Simulation summary

When Sr2CaRh in Cmcm is calculated with r2SCAN+rVV10, the unscreened plasma energy of free electrons is 2.90 eV, the least unscreened plasma energy over polarisations is 2.51 eV, the lowest plasmon is 5.93 eV, the plasmonic quality −ε1/ε2 at 633 nm is 0.39, the sunlight absorbed by an opaque piece is 44 % and the daylight through a 10 nm film is 40 %.
We ran DFT-r2SCAN on YbGa2Al2 in I4/mmm and found that its unscreened plasma energy of free electrons is 4.10 eV, its least unscreened plasma energy over polarisations is 3.48 eV, its lowest plasmon is 14.13 eV, its sunlight absorbed by an opaque piece is 40 %, its daylight through a 10 nm film is 17 % and its width of hyperbolic range is 0.00 eV.
We ran DFT-r2SCAN on Ca2YGa8 in Immm, No. 71 and found that its unscreened plasma energy of free electrons is 4.35 eV, its least unscreened plasma energy over polarisations is 2.06 eV, its lowest plasmon is 13.47 eV, its sunlight absorbed by an opaque piece is 43 %, its daylight through a 10 nm film is 20 % and its width of hyperbolic range is 0.23 eV.
When Ni7Al in Fm-3m, No. 225 is calculated with DFT-r2SCAN, the unscreened plasma energy of free electrons is 5.26 eV, the plasmonic quality −ε1/ε2 at 633 nm is 0.57, the sunlight absorbed by an opaque piece is 29 %, the daylight through a 10 nm film is 25 % and the mean interband ε2 from 800 to 2500 nm is 51.
When Ni2PtBi6 in P-31m, No. 162 is calculated with r2SCAN+rVV10, the unscreened plasma energy of free electrons is 4.00 eV, the least unscreened plasma energy over polarisations is 3.67 eV, the lowest plasmon is 13.52 eV, the plasmonic quality −ε1/ε2 at 633 nm is 0.43, the sunlight absorbed by an opaque piece is 30 % and the daylight through a 10 nm film is 13 %.
We ran DFT-r2SCAN on Sr4Pd3P in Pmm2, No. 25 and found that its unscreened plasma energy of free electrons is 2.04 eV, its least unscreened plasma energy over polarisations is 1.30 eV, its lowest plasmon is 6.75 eV, its sunlight absorbed by an opaque piece is 56 %, its daylight through a 10 nm film is 45 % and its width of hyperbolic range is 0.01 eV.
We ran DFT-r2SCAN on BaCoZn2Ga in P4/mmm, No. 123 and found that its unscreened plasma energy of free electrons is 1.91 eV, its least unscreened plasma energy over polarisations is 1.83 eV, its lowest plasmon is 12.05 eV, its sunlight absorbed by an opaque piece is 52 %, its daylight through a 10 nm film is 21 % and its width of hyperbolic range is 0.00 eV.
We ran DFT-r2SCAN on Au7GeBi2 in P-4m2 and found that its unscreened plasma energy of free electrons is 4.17 eV, its least unscreened plasma energy over polarisations is 2.77 eV, its lowest plasmon is 10.45 eV, its plasmonic quality −ε1/ε2 at 633 nm is 0.78, its sunlight absorbed by an opaque piece is 28 % and its daylight through a 10 nm film is 22 %.
When BaNiCuSi in P6_3mc, No. 186 is calculated with DFT-r2SCAN, the unscreened plasma energy of free electrons is 4.68 eV, the least unscreened plasma energy over polarisations is 1.51 eV, the lowest plasmon is 11.05 eV, the plasmonic quality −ε1/ε2 at 633 nm is 0.35, the sunlight absorbed by an opaque piece is 44 % and the daylight through a 10 nm film is 45 %.
When Ti4MnIr3 in I4/mmm, No. 139 is calculated with DFT-r2SCAN, the unscreened plasma energy of free electrons is 3.80 eV, the least unscreened plasma energy over polarisations is 3.48 eV, the lowest plasmon is 13.46 eV, the sunlight absorbed by an opaque piece is 42 %, the daylight through a 10 nm film is 11 % and the width of hyperbolic range is 0.00 eV.
We ran DFT-r2SCAN on Y2TaNbGe2 in P-4m2 and found that its unscreened plasma energy of free electrons is 3.36 eV, its least unscreened plasma energy over polarisations is 2.07 eV, its lowest plasmon is 16.63 eV, its sunlight absorbed by an opaque piece is 50 %, its daylight through a 10 nm film is 25 % and its width of hyperbolic range is 0.00 eV.
When SrLaPd2Sb2 in P-3m1, No. 164 is calculated with r2SCAN+rVV10, the unscreened plasma energy of free electrons is 3.41 eV, the least unscreened plasma energy over polarisations is 0.52 eV, the lowest plasmon is 12.42 eV, the sunlight absorbed by an opaque piece is 54 %, the daylight through a 10 nm film is 38 % and the width of hyperbolic range is 0.15 eV.